DFT results

Q: What does DFT-r2SCAN give for CdBeS2 (I-42d)?
A: The ρ is 4.04 g/cm^3, the energy relative to competing phases is 36 meV per atom and the cohesive energy Ec is 3.67 eV/atom.

Q: What does DFT-r2SCAN give for HgBeSi2N4 (I-4)?
A: The ρ is 6.50 g/cm^3, the energy relative to competing phases is 391 meV per atom and the cohesive energy Ec is 4.78 eV/atom.

Q: What does r2SCAN+rVV10 give for BaAu5 (P6/mmm)?
A: The ρ is 14.26 g/cm^3, the energy relative to competing phases is -39 meV per atom, the cohesive energy Ec is 4.01 eV/atom and the total density of states (TDOS) at EF is 0.479 per eV per atom.

Q: What does DFT-r2SCAN give for cubic iron germanide?
A: The ρ is 8.10 g/cm^3, the energy relative to competing phases is 164 meV per atom, the cohesive energy Ec is 4.16 eV/atom and the total density of states (TDOS) at EF is 0.30 per eV per atom.

Q: What does DFT-r2SCAN give for Ti4MoC5 (P63/mmc)?
A: The ρ is 5.71 g/cm^3, the energy relative to competing phases is 0 meV per atom, the cohesive energy Ec is 7.09 eV/atom and the total density of states (TDOS) at EF is 0.09 per eV per atom.

Q: What does DFT-r2SCAN give for WMn2Ni9 (P4/mmm)?
A: The ρ is 10.00 g/cm^3, the energy relative to competing phases is 18 meV per atom, the cohesive energy Ec is 4.83 eV/atom and the total density of states (TDOS) at EF is 0.55 per eV per atom.

Task: estimate the DFT-r2SCAN result for Ba2Rh2Sn (Immm).
Answer: ρ 7.38 g/cm^3, energy relative to competing phases 52 meV per atom, cohesive energy Ec 4.09 eV/atom and total density of states (TDOS) at EF 0.88 per eV per atom

Task: estimate the r2SCAN+rVV10 result for YPb3 (Pm-3m).
Answer: ρ 10.48 g/cm^3, energy relative to competing phases 13 meV per atom, cohesive energy Ec 3.80 eV/atom and total density of states (TDOS) at EF 0.64 per eV per atom

Task: estimate the revTPSS result for CrB-type ZrPd.
Answer: ρ 8.84 g/cm^3 and total density of states (TDOS) at EF 0.72 per eV per atom

Task: estimate the r2SCAN+rVV10 result for ullmannite-type PdSbS (P213).
Answer: ρ 7.20 g/cm^3, energy relative to competing phases -57 meV per atom, cohesive energy Ec 3.90 eV/atom and total density of states (TDOS) at EF 0.35 per eV per atom

Task: estimate the DFT-r2SCAN result for BaO3 (Aea2).
Answer: ρ 4.59 g/cm^3, energy relative to competing phases 103 meV per atom and cohesive energy Ec 4.11 eV/atom

Q: What does DFT-r2SCAN give for KAgZrTe3 (P21/m)?
A: The ρ is 5.43 g/cm^3, the energy relative to competing phases is -44 meV per atom and the cohesive energy Ec is 3.67 eV/atom.

Q: What does DFT-r2SCAN give for Al2SiS (I-42d)?
A: The ρ is 2.20 g/cm^3, the energy relative to competing phases is 78 meV per atom and the cohesive energy Ec is 4.14 eV/atom.

Q: What does DFT-r2SCAN give for ScZnIn (P63mc)?
A: The ρ is 6.21 g/cm^3, the energy relative to competing phases is -42 meV per atom and the total density of states (TDOS) at EF is 0.18 per eV per atom.

Q: What does DFT-PBEsol give for PbZrO4 (P2/c)?
A: The ρ is 7.66 g/cm^3 and the energy relative to competing phases is 44 meV per atom.

Q: What does r2SCAN+rVV10 give for BiScSe3 (P21/m)?
A: The ρ is 5.95 g/cm^3, the energy relative to competing phases is 35 meV per atom and the cohesive energy Ec is 4.15 eV/atom.

Task: estimate the DFT-r2SCAN result for Sc7Ni2Te2 (Imm2).
Answer: ρ 4.82 g/cm^3, energy relative to competing phases 5 meV per atom, cohesive energy Ec 4.51 eV/atom and total density of states (TDOS) at EF 0.74 per eV per atom

Task: estimate the DFT-r2SCAN result for Ta5W4 (I4/mmm).
Answer: ρ 17.87 g/cm^3, energy relative to competing phases 8 meV per atom, cohesive energy Ec 8.05 eV/atom and total density of states (TDOS) at EF 0.83 per eV per atom

Task: estimate the r2SCAN+D4 result for TiSe5 (Cmcm).
Answer: ρ 4.98 g/cm^3, energy relative to competing phases 5 meV per atom and total density of states (TDOS) at EF 0.01 per eV per atom

Q: What does r2SCAN+rVV10 give for ordered In0.5Al0.5N (Pna21)?
A: The ρ is 5.57 g/cm^3, the energy relative to competing phases is 10 meV per atom and the cohesive energy Ec is 4.90 eV/atom.

Task: estimate the DFT-r2SCAN result for LiSnTe2 (C2/c).
Answer: ρ 5.66 g/cm^3, energy relative to competing phases 25 meV per atom, cohesive energy Ec 2.89 eV/atom and total density of states (TDOS) at EF 0.37 per eV per atom

Q: What does r2SCAN+rVV10 give for Rh2SnSb (Pmc21)?
A: The ρ is 10.11 g/cm^3, the energy relative to competing phases is -22 meV per atom, the cohesive energy Ec is 5.05 eV/atom and the total density of states (TDOS) at EF is 0.17 per eV per atom.

Task: estimate the DFT-r2SCAN result for TbFe2B2 (I4/mmm).
Answer: ρ 8.03 g/cm^3, energy relative to competing phases 51 meV per atom and total density of states (TDOS) at EF 0.42 per eV per atom

Q: What does DFT-r2SCAN give for La2Mn2Co15 (R-3m)?
A: The ρ is 8.27 g/cm^3, the energy relative to competing phases is 40 meV per atom, the cohesive energy Ec is 4.51 eV/atom and the total density of states (TDOS) at EF is 0.59 per eV per atom.